DFT results

Compound	Symmetry	Method	Remark	Magnetic moment [μB per atom]
Lu2Ti2O5Se2	P3m1, trigonal	r²SCAN	-	0.00
half-Heusler ErNiSb	F-43m	r²SCAN	4f moments left out	0.00
AgPS3	C2/m, monoclinic	HSEsol	-	0.00
BiSn2Se2Br3	Cmc2_1, orthorhombic	r²SCAN+rVV10	-	0.00
CaTi2O4	Cmcm, orthorhombic	r²SCAN+U+rVV10	-	0.00
NaLaNiRuO6	Pc, monoclinic	r²SCAN+U	the magnetic order is undecided	0.00
beta-lithium phosphate	Pmn2_1, orthorhombic	HSE	-	0.00
LiLaTe2	P3m1, trigonal	r²SCAN	-	0.00
Ti3Ru3Ge2P	P-62m, hexagonal	r²SCAN	-	0.00
Li4Y3Mg2Si5	Immm	GGA-PBE	-	0.00
Nb6TcAu	Pm-3, cubic	r²SCAN	-	0.00
SrAgSn	P63/mmc	r²SCAN	-	0.17
ZrNbN	P4/nmm, tetragonal	r²SCAN	-	0.00
NbSiCl8	P-1, triclinic	r²SCAN+rVV10	-	0.00
RhBi2	Pa-3, cubic	r²SCAN	-	0.00
RbLa2I5	I4/mcm, tetragonal	HSE06+D3	-	0.00